At the HISS level, a Ga vacancy near the interface of amorphous Al2O3 on amorphous InGa3Zn2O8 (2.2 Å into the amorphous InGa3Zn2O8 from interface 1) (remark: one site in one model; shallow levels aren't counted; the defect moves or rebonds away from this site; includes a wider rearrangement of the stack) shows an equilibrium trap charge state with EF at Ev of a-InGa3Zn2O8 of 2 e and a most stable charge state when EF lies at the CBM of a-InGa3Zn2O8 of -3 e.